Simulation summary

- PbCuRh2 in Fm-3m: PBEsol+SOC density of states within about 0.2 eV of the Fermi energy 0.406 states/eV per atom, average Fermi velocity 4.923 10⁵ m/s
- GaAgZr4 in I422: r2SCAN meta-GGA density of states within about 0.2 eV of the Fermi energy 1.039 states/eV per atom, orientationally averaged unscreened plasma frequency 2.497 eV, ωp (basal plane) 2.029 eV, free-carrier plasma energy in the c direction 3.237 eV, bulk resistivity × MFP, directional mean 21.15 10⁻¹⁶ Ω m², ρ0λ within the basal plane 26.24 10⁻¹⁶ Ω m²
- LaYPtPd in Amm2: DFT (PBEsol) density of states within about 0.2 eV of the Fermi energy 0.674 states/eV per atom, average Fermi velocity 4.674 10⁵ m/s, modulus of rigidity (Hill average) 28.68 GPa, Hill Young's modulus EH 77.96 GPa, orientationally averaged unscreened plasma frequency 4.414 eV, bulk resistivity × MFP, directional mean 13.48 10⁻¹⁶ Ω m²
- Ag2ScY in P4/mmm: DFT-LDA density of states within about 0.2 eV of the Fermi energy 0.783 states/eV per atom, average Fermi velocity 3.946 10⁵ m/s
- RuMo3Nb4 in Pmmm: WC density of states within about 0.2 eV of the Fermi energy 0.594 states/eV per atom
- IrTa in Cmcm: rev-vdW-DF2 density of states within about 0.2 eV of the Fermi energy 0.591 states/eV per atom, average Fermi velocity 4.081 10⁵ m/s, relative energy E_rel (reference: P4/mmm structure) 13.82 meV/atom
- ZrMoW4 in F-43m: HSE06 hybrid DFT density of states within about 0.2 eV of the Fermi energy 0.646 states/eV per atom
- Zr2WN in P63/mmc: HSEsol density of states within about 0.2 eV of the Fermi energy 0.542 states/eV per atom
- Hg4SSe2Te in C2/m, on the lattice of Sn4SSe2Te: DFT-LDA density of states within about 0.2 eV of the Fermi energy 0.430 states/eV per atom
- Sn7Si in R3m: AM05 density of states within about 0.2 eV of the Fermi energy 0.075 states/eV per atom
- Heusler Co2MnSi in Fm-3m: DFT-LDA density of states within about 0.2 eV of the Fermi energy 0.289 states/eV per atom, average Fermi velocity 5.307 10⁵ m/s, degree of spin polarisation around EF 97.64 %, largest single-site spin moment (m_max) 3.136 Bohr magnetons [measured: ordered moment 3.6 μB (L21, for Mn)]
- NiTaSi in P-62m: r2SCAN meta-GGA density of states within about 0.2 eV of the Fermi energy 0.690 states/eV per atom